Calculated properties

HSE06 predicts that Ga₄N₃As (space group Pmm2, No. 25) has a DOS within ~0.2 eV of EF of 0.038 states/eV per atom.
vdW-DF2 predicts that Ca₂SF₂ (space group P-3m1, No. 164) ([0001]–[1-100] shear strain: +1.5%) has a calculated smallest valence-to-conduction band gap at the same k-point of 3.271 eV.
WC predicts that Ba2RuTlO6 (space group Fm-3m) (remark: not the ground state) has a net magnetization of 0.30 μ_B/atom.
PBEsol predicts that Au₂SbTe (space group P-6m2, No. 187) has a lowest zone-center optical phonon frequency (negative if imaginary) of 45.46 1/cm.
PBEsol gives WNi (space group P4/mmm, No. 123) a DOS within ~0.2 eV of EF of 0.876 states/eV per atom, a mean Fermi velocity ⟨vF⟩ of 4.170 10⁵ m/s, a Hill-averaged shear modulus GH of 113.0 GPa, a Young's modulus (Voigt–Reuss–Hill average) of 299.3 GPa, a C11 of 523.7 GPa and a C12 of 130.6 GPa.
r2SCAN predicts that Ba2SrAu (space group P4/mmm) has a ΔEf of -0.40 eV/atom.
optB88-vdW gives BaPtGaSn₂ (space group Imm2, No. 44) a DOS within ~0.2 eV of EF of 0.420 states/eV per atom.
LDA predicts that Ta₂CoAl₃ (space group R-3m, No. 166) has a DOS within ~0.2 eV of EF of 0.766 states/eV per atom.